Simulation summary

r2SCAN ΔSCF gives a Ga atom (with a share of the trapped electrons; neighbours O at 1.93, 1.95 and 1.99 Å; nearest metal Zn at 2.51 Å; 1.77 Å from the defect) at an O vacancy holding one H (charge -1; as H on metal; the missing O was bonded to 1 In, 2 Ga and 1 Zn; nearest metals Zn at 1.5 Å, Ga at 1.8 Å, Ga at 2.1 Å, Zn at 2.6 Å and In at 3.6 Å) in amorphous In-Ga-Zn oxide (In:Ga:Zn = 2:3:1) (remark: not checked against measurements; a learned potential made the glass; metals trap two of the electrons, and in HSE06 such forms are almost never as stable as charge +1; without the cell's charged background, about 0.2 eV higher per unit of positive charge) a ΔE_B(Ga 2p) with respect to the pristine-film Ga average of -0.98 eV.
r2SCAN-D4/SMD//B3LYP-D4 with 12 explicit outer waters gives the ligand substitution reaction [Fe(C3H4N2)(H2O)5]³⁺ + C3H4N2 → [Fe(C3H4N2)2(H2O)4]³⁺ + H2O in water (ligand, in any protonation state: pyrazole) (remark: the same calculation in ωB97M-V/SMD missed its lab check; the method's mean absolute error on like measurements is 1.9 log units) a base-10 logarithm of the binding constant K at 25 °C of 3.3.
r2SCAN-D4/SMD//B3LYP-D4 with no outer waters predicts that the aqueous conversion of [Zn(CH2N5)(H2O)5]⁺ (octahedral, singlet, ligand bound by 1 ring N) to [Zn(CH2N5)(H2O)3]⁺ (tetrahedral, singlet, ligand bound by 1 ring N) (balanced by liquid water; ligand, in any protonation state: 5-aminotetrazolate) (remark: not checked against measurements) has a standard Gibbs energy change at 25 °C of 27.4 kJ/mol.
r2SCAN-D4//PBE0-D3(BJ) predicts that gaseous CoCp(CO)(NMe3) (remark: a ground state's spin is unsure) has an E(S=0) − E(S=1) of -10.8 kJ/mol.